Computed values

CaLaO(BO$_3$) (Pnma, No. 62), at 300 K; r²SCAN; median phonon lifetime (heat-carrying modes, minimum-κ direction): 3.9 ps
Pt(SO4)2 (C2/m), at 300 K; r2SCAN+rVV10; median phonon lifetime (heat-carrying modes, minimum-κ direction): 7.2 ps
LiH2C5O4 (P-1), at 300 K; r²SCAN; median lifetime of phonons carrying heat along the best-conducting direction: 4.5 ps
triclinic B3 K1 O6 Zn1 (P-1, no. 2), at a temperature of 300 K; r²SCAN; median phonon lifetime (heat-carrying modes, minimum-κ direction): 7.7 ps
BaV$_3$O$_8$ (P2$_1$/m, No. 11), at 300 K; r2SCAN+U; median phonon lifetime (heat-carrying modes, minimum-κ direction): 1.2 ps
Ba2(CO3)F2 (Pbcn), at 300 K; r²SCAN; κ-weighted median phonon relaxation time: 5.4 ps
Fe$_2$(HPO$_3$)$_3$ (P6$_3$/m, No. 176), at 600 K; r2SCAN+U; median phonon lifetime (heat-carrying modes, minimum-κ direction): 10 ps
K$_3$PuO$_4$(OH)$_2$·2H$_2$O (P2$_1$/c, No. 14), at 300 K; r²SCAN; κ-weighted median phonon relaxation time: 4.6 ps